r2SCAN meta-GGA gives a (061) slab of orthorhombic Al2B2Mn3 (Cmmm, orthorhombic) an electron work function of 4.59 eV. r2SCAN+rVV10 predicts that a (11-20) slab of rhombohedral Au2In3Li3 (R3m, rhombohedral) has an electron work function of 3.77 eV. r2SCAN meta-GGA predicts that the (103) surface of ScPd2Si2 (I4/mmm) has an electron work function of 4.35 eV. r2SCAN meta-GGA gives a (201) slab of orthorhombic Fe2GeRh5 (Pbam, orthorhombic) an electron work function of 4.75 eV. r2SCAN meta-GGA predicts that a (101) slab of orthorhombic Si4Th3 (Immm, orthorhombic) has an electron work function of 3.38 eV. r2SCAN meta-GGA predicts that a (210) slab of cubic Laves phase Al2Ca has an electron work function of 3.40 eV. r2SCAN meta-GGA gives a (001) slab of tetragonal ScSiY (I4/mmm, tetragonal) an electron work function of 2.61 eV. r2SCAN meta-GGA gives a (001) slab of tetragonal MoNZr (P4/nmm, tetragonal) an electron work function of 2.80 eV. r2SCAN meta-GGA predicts that a (10-12) slab of trigonal GaNTiV (P-3m1, trigonal) has an electron work function of 3.66 eV. r2SCAN meta-GGA gives a (131) slab of orthorhombic B3FeTa (Cmcm, orthorhombic) an electron work function of 4.59 eV. r2SCAN meta-GGA predicts that a (110) slab of inverse perovskite InNSc3 has an electron work function of 2.80 eV. r2SCAN meta-GGA predicts that the (112) surface of Mn2CoGe (I-4m2) has an electron work function of 4.39 eV.